First-principles data

Task: estimate the r²SCAN result for an In atom (neighbours O at 2.08, 2.13, 2.13, 2.15, 2.16 and 2.56 Å; nearest metal Zn at 2.99 Å; 4.53 Å from the defect) at an O vacancy holding one H (charge 0; as H on metal; the missing O was bonded to 1 In and 3 Zn; nearest metals Zn at 1.9 Å, Zn at 2.2 Å, In at 2.2 Å, Zn at 2.4 Å and Zn at 3.2 Å) in amorphous In-Ga-Zn-O (In:Ga:Zn = 2:1:3) (remark: a learned potential made the glass; it may ionize in a larger cell; this form is never the stable one in HSE06).
Answer: net s spin on the atom (in its PAW sphere) 0.003 electrons, net p spin on the atom (in its PAW sphere) 0.003 electrons and net d spin on the atom (in its PAW sphere) 0.001 electrons

Q: What does r2SCAN+rVV10 give for the band of the bend of OH bonded to Hf (one mode per cell) at the reacting site before the step O-H* + HfBr4 → O-HfBr3* + HBr on hydroxylated m-HfO$_{2}$($\bar{1}$11) surface (OH coverage: 2.3 nm⁻² terminal, 2.3 nm⁻² bridging) (cell area 1.3 nm²) (remark: not checked against measurements)?
A: The infrared intensity (per cell, field normal to the surface) is 27 km/mol.

Q: What does r2SCAN+rVV10 give for O$_{2}$ on a-Si$_{3}$N$_{4}$ with 4.3 NH$_{2}$ and 4.3 NH per nm² (molecular adsorbate, areal density 0.86 nm⁻²) (remark: not checked against measurements; one small patch, and a learned potential made the glass; the surface is metastable, as it has a lower form; at best metastable, as a reacted form is lower in r2SCAN+rVV10)?
A: The adsorption energy (negative if bound) is -0.18 eV.

Q: What does GGA-PBEsol give for the band of the symmetric Si-H stretch of SiH3 bonded to Ge (one mode per cell) at the reacting site after the step SiH4(g) → SiH3* + H* (at two bonded surface atoms (bare Ge and bare Ge)) on otherwise H-covered Ge(110) (1.4 nm² cell) (remark: the product may have lower forms)?
A: The harmonic wavenumber is 2121 cm-1.

Task: estimate the HSE06 on r2SCAN geometries result for an O atom (bonded to 3 Ga; to 2 Ga and 1 Zn without the defect; 4.00 Å from the defect) at an O vacancy holding one H (charge +1; as H on metal; the missing O was bonded to 2 Ga and 1 Zn; nearest metals Ga at 1.8 Å, Zn at 2.2 Å, Ga at 2.8 Å, Ga at 3.1 Å and Ga at 3.3 Å) in Ga-Zn-O in the amorphous phase (Ga:Zn at. ratio 2:1) (remark: such values missed their lab check; a learned potential made the glass).
Answer: quadrupole coupling C_Q of ¹⁷O 4.55 MHz

Task: estimate the r2SCAN + a Boltzmann size-effect model result for the Al-W compound Al$_{5}$W [P6$_{3}$22] (grain-boundary-free, perfectly rough surfaces (p = 0), orientationally averaged) (remark: not checked against measurements; its bulk resistivity comes from a calculation that missed its lab check).
Answer: thin-film resistivity at 295 K (5 nm thick) 32.7 μΩ cm, thin-film resistivity at 295 K (10 nm thick) 22.6 μΩ cm, thin-film resistivity at 295 K (20 nm thick) 16.9 μΩ cm and thin-film resistivity at 295 K (50 nm thick) 13.2 μΩ cm

Q: What does r2SCAN+rVV10//rev-vdW-DF2 give for the reaction Ir(CH3NC(CH2)NCH3)* → Ir* + CH3NC(CH2)NCH3* on Si-terminated IrSi(011) (axes b < a < c) (remark: the same calculation in rev-vdW-DF2 missed its lab check)?
A: The activation barrier from the adsorbed reactant is 1.17 eV.

Task: estimate the r2SCAN + harmonic transition-state theory result for V_O defect in the interface region of a-HfO$_{2}$ on a-In$_{3}$GaZn$_{2}$O$_{8}$ (2.0 Å into the amorphous HfO2 from interface 1, total charge +1, reaction: H in the O vacancy → the vacancy + H on a nearby anion) (remark: one path at one site in one model; may include a change elsewhere in the stack; only H's modes are counted; no tunnelling; not checked against measurements).
Answer: kinetic isotope effect on the forward rate, hydrogen over deuterium (at 125 °C) 1.5 and kinetic isotope effect on the forward rate, hydrogen over deuterium (at 400 °C) 1.5

Task: estimate the optB88-vdW//rev-vdW-DF2 result for cyclo[CH(SiI$_{3}$)CHCHCHCH]* on Si-terminated hexagonal MoSi$_{2}$(10$\bar{1}$1) (remark: the same calculation in rev-vdW-DF2 missed its lab check on binding energies).
Answer: harmonic free energy of adsorption at 10 Pa (200 °C) -0.12 eV, harmonic free energy of adsorption at 10 Pa (300 °C) 0.20 eV and harmonic free energy of adsorption at 10 Pa (400 °C) 0.52 eV

Q: What does r2SCAN+rVV10 give for wurtzite Al$_{0.67}$Sc$_{0.33}$N co-doped with Zn (8.33% of cation sites) and Si (8.33% of cation sites) (zero stress, one Al$_{24}$Sc$_{16}$Si$_{4}$Zn$_{4}$N$_{48}$ special quasirandom structure (SQS))?
A: The density is 3.625 g/cm³, the effective polar phonon frequency (perpendicular to c) is 595 cm-1 and the effective polar phonon frequency (along c) is 473 cm-1.

Task: estimate the ωB97M-V/SMD//B3LYP-D4 result for the aqueous cleavage of the B-O bond of B(OH)2-OSi(OH)3 (a cluster model of borosilicate glass) by H2O2 (keeping its O-O bond) (3 extra explicit H2O, [etchant] = 1 M, associative pathway) (remark: this method missed its lab check; the change with temperature is unreliable).
Answer: Gibbs energy barrier at 80 °C (largest rise from the reactants or any minimum reached first) 70.2 kJ/mol and log10 of the Eyring rate per bond in s⁻¹ (80 °C, 1 mol/L of etchant) 2.5

Q: What does r²SCAN give for an O atom (bonded to 3 In and 1 Ga; 2.87 Å from the defect) at interstitial H (charge -1; as H on metal; nearest metals In at 1.8 Å, In at 2.2 Å, Ga at 2.3 Å, In at 2.6 Å and Ga at 3.5 Å) in In-Ga-O in the amorphous phase (In:Ga at. ratio 2:1) (remark: not checked against measurements; a learned potential made the glass; usually not the lowest form at this charge; without the cell's charged background, about 0.2 eV higher per unit of positive charge; with the core hole its sign may differ)?
A: The initial-state O 1s binding-energy shift (relative to its element's mean in the defect-free film) is 0.37 eV and the initial-state O 1s binding-energy shift (relative to the same atom without the defect) is 0.29 eV.

Task: estimate the rev-vdW-DF2//r2SCAN+rVV10 result for the reaction Zr* + 4 F* → Zr vacancy + ZrF4(g) at a top Zr atom (originally bonded to 6 F) on (100)-oriented β-ZrF$_{4}$ surface (1.54 nm² surface cell) (remark: not checked against measurements).
Answer: desorption energy of the etch product 2.56 eV

Q: What does HSE give for H_i point defect near the interface of a-Al$_{2}$O$_{3}$ on a-InGa$_{3}$Zn$_{2}$O$_{8}$ (on the a-InGa$_{3}$Zn$_{2}$O$_{8}$ side, 1.5 Å from interface 2, bonds: 1 O at charge +1, 1 Al and 1 Zn at charge -1) (remark: one site in one model)?
A: The net spin moment (charge state +1) is 0.00 μB, the length of the H atom's shortest bond, to O (charge state +1) is 0.965 Å and the intrinsic atomic orbital (IAO) charge of the H atom (charge state +1) is 0.38 e.

Q: What does HSE06-D3(BJ)//r2SCAN+rVV10 with a CCSD(T) cluster correction give for the etch step (*Si)SiF3 + HF(g) + NH3(g) → *SiH + NH3(g) + SiF4(g) (HF breaking the last Si-Si back bond, with NH3 as the proton's relay; once the site has reacted with 2 HF) on Si(110) surface with each topmost Si atom bonded to one H atom (1.25 nm² surface cell) (remark: not checked against measurements; may include the relief of strain in an etched pit)?
A: The reaction energy (from the separated reactants to the separated products) is -2.66 eV, the reaction energy (from the separated reactants to the adsorbed products, before desorption) is -3.07 eV and the desorption energy of both gaseous products is 0.41 eV.

Q: What does ωB97M-V//ωB97X-D3(BJ) give for gaseous RhCp(C2Me2)⁺ (cation of: (2-butyne)(cyclopentadienyl)rhodium)?
A: The ground-state spin multiplicity is 2.

Task: estimate the r2SCAN+rVV10 result for monoclinic (P21/c) Hf$_{0.5}$Zr$_{0.5}$O$_{2}$ with La on 12.5% and Si on 6.25% of cation sites and compensating vacancies on 3.12% of O sites (zero stress, one Hf$_{13}$Zr$_{13}$La$_{4}$Si$_{2}$O$_{62}$ special quasirandom structure (SQS)) (remark: not checked against measurements).
Answer: shortest edge of the pseudocubic cell 5.209 Å, middle edge of the pseudocubic cell 5.234 Å and longest edge of the pseudocubic cell 5.336 Å

Q: What does one-shot HSE06 on r2SCAN+rVV10 orbitals and geometries give for a free-standing (001) film of 2 cation layers cut from polar orthorhombic (Pca21) ZrO2 (polar axis c, 1×2 cell, with 1 × (O²⁻ added on the positive face and O²⁻ taken off on the negative face) per 53 Å² cell, faces named by its polarization as cut) (remark: not checked against measurements; the film left that phase as it relaxed, and what it became depends on the search; rough, as the bare film leaves this phase)?
A: The energy change from the bare film (per pair of charges put on the faces, negative if favorable) is 0.295 eV.

Q: What does PBEsol ΔSCF on HSE06+D3(BJ) geometries give for an O atom (bonded to 2 Hf at 1.98 to 2.00 Å with an angle of 103°; 0.0 Å from the defect's centre; 1.6 Å into the amorphous HfO2 from the interface) at an O dangling bond (backed by two Hf) (charge -1; 1.6 Å into the amorphous HfO2 from the interface) in a stack of single-layer WSe$_{2}$ with an amorphous HfO$_{2}$ overlayer (remark: atoms' shifts narrowly missed their lab check; one small model of the interface)?
A: The core-level O 1s binding-energy shift (relative to the mean line inside the amorphous HfO2 without the defect) is -1.24 eV, the initial-state part of the O 1s shift (relative to the mean line inside the amorphous HfO2 without the defect) is -1.12 eV and the final-state (screening) part of the O 1s shift (relative to the mean line inside the amorphous HfO2 without the defect) is -0.12 eV.

Q: What does r²SCAN give for an O atom (bonded to 1 In and 2 Ga; 3.44 Å from the defect) (the higher in coupling of 2 such) at an O vacancy (charge +2; the missing O was bonded to 1 In and 2 Ga; nearest metals Ga at 1.7 Å, Ga at 1.9 Å, In at 2.2 Å, In at 3.2 Å and Ga at 3.5 Å) in amorphous In-Ga oxide (In:Ga = 1:2) (remark: such values missed their lab check; a learned potential made the glass)?
A: The quadrupole coupling C_Q of ¹⁷O is 6.11 MHz and the field-gradient asymmetry η is 0.87.

Q: What does r²SCAN give for the Si adatom on Si-terminated fluorite NiSi2(111) (ideal cut, lowest-energy termination) (remark: not checked against measurements; this ideal face wouldn't be stable in equilibrium)?
A: The Vineyard attempt frequency is 43 THz and the magnitude of the saddle's imaginary frequency is 3.4 THz.

Q: What does r2SCAN+rVV10 give for an N atom (in C3H9HfNO; bonded to 2 C and Hf) of the adsorbed product of the step (O)2Hf(NEtMe)2* + H2O → (O)2Hf(NEtMe)(OH)* + HNEtMe (earlier: Hf(NEtMe)4 binds at O-H and loses NEtMe as HNEtMe, then the grafted group loses NEtMe as HNEtMe to another O-H) on a-SiO$_{2}$ with OH coverage of 4.1 nm⁻² (adsorbed at a surface density of 0.69 × 10¹⁴ per cm²) (remark: one small patch, and a learned potential made the glass; the surface is metastable, as it has a lower form; the product may have lower forms)?
A: The bond length N-C is 1.46 Å, the bond length N-Hf is 2.00 Å and the height above the adsorbate-free surface's top heavy atom is -0.3 Å.

Task: estimate the transition-state theory on RPBE with PBEsol's prefactor result for a single Ru adatom at an A step (with a square microfacet), with Zn in every third site of its edge, of Ru(0001) (remark: the same calculation in r2SCAN+rVV10 missed its lab check on barriers; the adatom is metastable, as it's lower once it enters or rearranges the surface; the added element's arrangement is assumed).
Answer: rate per path of hopping along the step's foot (25 °C) 1.1e-12 s⁻¹, rate per path of hopping along the step's foot (100 °C) 1.2e-07 s⁻¹, rate per path of hopping along the step's foot (250 °C) 0.060 s⁻¹ and rate per path of hopping along the step's foot (400 °C) 88 s⁻¹

Task: estimate the PBEsol ΔSCF on r2SCAN+rVV10 geometries result for a C atom (bonded to 3 H and C; one of 2 alike) of gaseous chlorodiethylaluminium (AlEt2Cl) (in the isolated-molecule limit) (remark: its lab check passed, but lacked some of these elements).
Answer: core-level C 1s binding energy (from the vacuum level, calibrated to one measured line) 290.56 eV and core-level C 1s binding-energy shift (relative to C bonded to 4 H in gaseous CH4) -0.28 eV

Task: estimate the PBE0-D3(BJ) result for the gas-phase reaction BH2I → BI + H2.
Answer: magnitude of the transition state's imaginary frequency 827 cm-1, shortest B-H distance in the transition state (breaking bond) 1.305 Å, longest B-H distance in the transition state (breaking bond) 1.525 Å and H-H distance in the transition state (forming bond) 0.944 Å

Task: estimate the ωB97M-V//r2SCAN+rVV10 result for the reaction O-AlMe2* + H2O2 → O-AlMe(OMe)* + H2O (oxidant's insertion; following O-H* + AlMe3 → O-AlMe2* + CH4; the grafted Al is bonded to one O and one OH of the surface) on OH-terminated α-Al$_{2}$O$_{3}$(0001) with a bridging-OH coverage of 15.3 per nm² (1.37 nm² surface cell) (remark: not checked against measurements).
Answer: adsorption energy before reaction (negative if bound) -0.76 eV, reaction energy (from the separated reactants to the separated products) -4.08 eV, reaction energy (from the separated reactants to the separated products, at the best site found) -4.21 eV, reaction energy (from the separated reactants to the adsorbed products, before desorption) -4.77 eV and desorption energy of the gaseous product 0.69 eV

Q: What does a collision-limit estimate on r2SCAN-D4//PBE0-D3(BJ) give for the gas-phase reaction [GaH2(OtBu)]2 → 2 GaH2(OtBu) (remark: not checked against measurements)?
A: The log10 of an upper bound on the high-pressure rate constant in s⁻¹ (200 °C) is -1.4, the log10 of an upper bound on the high-pressure rate constant in s⁻¹ (300 °C) is 2.4 and the log10 of an upper bound on the high-pressure rate constant in s⁻¹ (400 °C) is 5.1.

Task: estimate the r2SCAN+rVV10 result for O on S's site in free-standing monolayer 2H-MoS2.
Answer: most stable charge with Fermi level in mid gap 0.00 e

Task: estimate the HISS result for an N vacancy near the Si$_{3}$N$_{4}$/polar-GaN interfaces (1.4 Å into amorphous Si$_{3}$N$_{4}$ from interface 2 (N face, (000$\bar{1}$), of GaN), site bonded to 3 Si, E$_{F}$ at the GaN VBM, relative to N$_{2}$ molecules) (remark: one site in one model; not converged with the cell's size; not checked against measurements).
Answer: formation energy (charge -1) 6.21 eV

Task: estimate the PBE0-D3(BJ) result for gaseous B(NMe2).
Answer: B-N distance (centre to ligand) 1.371 Å, intrinsic atomic orbital charge on the central B 0.00 e and Bader charge on the central B 0.76 e

Q: What does B3LYP-D4/C-PCM give for the third transition state in the aqueous cleavage of the Ge-Si bond of Ge(SiH3)(OH)2-SiH3 (a cluster model of SiGe) by F⁻ (4 further explicit waters, etchant at 1 mol/L, associative path; at this point: 2 H transfers)?
A: The Ge-Si distance (bond to the leaving group) is 4.116 Å and the magnitude of the imaginary frequency is 1236 cm-1.

Q: What does r2SCAN on r2SCAN+rVV10 geometries give for a surface Al atom (bonded to 3 N, and to Cl of the adsorbate; 1.7 Å below the adsorbate-free surface's top heavy atom) beside reacted AlCl3 (split into AlCl2 (on Al and F) and Cl (on Al)) on F/AlN(0001) at θ = 0.75 F per surface Al (adsorbed at a surface density of 1.00 × 10¹⁴ per cm²) (remark: the slab has an unscreened polarization field; other products may be lower)?
A: The Bader charge of Al (ground state) is 2.40 e and the Bader charge of Al (with the core hole, counting its charge) is 2.65 e.